At the PET-OMat-S (machine-learned potential) level, LaAc₃ (Pm-3m) shows a transverse acoustic velocity vT in polycrystalline form of 1.025 km s⁻¹ and a Debye temperature (elastic) of 97.80 K.

At the GGA-PBEsol level, In₂Al₃As₅ (R3m) shows a transverse acoustic velocity vT in polycrystalline form of 2.704 km s⁻¹ and a Debye temperature (elastic) of 307.0 K.

According to PET-MAD-S 1.6 (machine-learned potential), Sc₂AlGaN₄ (Cm) has a transverse acoustic velocity vT in polycrystalline form of 5.365 km s⁻¹ and a Debye temperature (elastic) of 816.7 K.

According to MACE-MPA-0 (machine-learned potential), CsKTl₂O₂ (P-1) has a transverse acoustic velocity vT in polycrystalline form of 1.215 km s⁻¹ and a Debye temperature (elastic) of 134.1 K.

According to PET-OMat-S+D3(BJ) (machine-learned potential), GaAlAsSb (Pm) has a transverse acoustic velocity vT in polycrystalline form of 2.606 km s⁻¹ and a Debye temperature (elastic) of 291.8 K.

According to PET-OMat-S (machine-learned potential), TaFe₃ (Fm-3m) has a transverse acoustic velocity vT in polycrystalline form of 2.494 km s⁻¹ and a Debye temperature (elastic) of 354.7 K.

According to GGA-PBE, VMoH (Cm) has a transverse acoustic velocity vT in polycrystalline form of 3.318 km s⁻¹ and a Debye temperature (elastic) of 504.1 K.

At the PET-OMat-S+D3(BJ) (machine-learned potential) level, Cd₂AlGa₃Se₈ (C2) shows a transverse acoustic velocity vT in polycrystalline form of 2.002 km s⁻¹ and a Debye temperature (elastic) of 225.5 K.

According to PET-OMat-S (machine-learned potential), Ga₄Sb₃As (P-43m) has a transverse acoustic velocity vT in polycrystalline form of 2.390 km s⁻¹ and a Debye temperature (elastic) of 258.5 K.

At the MACE-MPA-0 (machine-learned potential) level, Ni2CuAg3 (Amm2) shows a transverse acoustic velocity vT in polycrystalline form of 2.049 km s⁻¹ and a Debye temperature (elastic) of 279.4 K.

According to MACE-MPA-0 (machine-learned potential), Ga₄AsP₃ (P-43m) has a transverse acoustic velocity vT in polycrystalline form of 3.145 km s⁻¹ and a Debye temperature (elastic) of 374.5 K.

According to MACE-MPA-0 (machine-learned potential), Sc₃InGa₂N₆ (R3) has a transverse acoustic velocity vT in polycrystalline form of 3.161 km s⁻¹ and a Debye temperature (elastic) of 440.0 K.